First-principles data

crystal  case  theory  remark  Fermi-contact hyperfine coupling a for silicon-29 [MHz]  anisotropic part b of the silicon-29 hyperfine interaction (where A∥ = a + 2b) [MHz]
4H-SiC  O–Mg complex (O_C–Mg_Si), 4H polytype, charge +1, spin 1/2, on the hexagonal site of C and the quasi-cubic site of Si, about C1 symmetry, nucleus: Si with 4 C at 1.85 to 1.89 Å, 1.85 Å from the atom with the most spin, the higher in isotropic coupling's size of 2 such  DD-PBE0 on HSE06 geometries  the isotropic part lacks core polarization  24.6  -0.82
Si  S–Au complex (S_Si–Au_Si), charge +1, spin 1, about C3v symmetry, nucleus: Si with 4 Si at 2.33 to 2.36 Å, 3.81 Å from the atom with the most spin, mean of 3 alike  r2SCAN on HSE06 geometries  the ground state is unsure; the isotropic part lacks core polarization  2.50  -0.44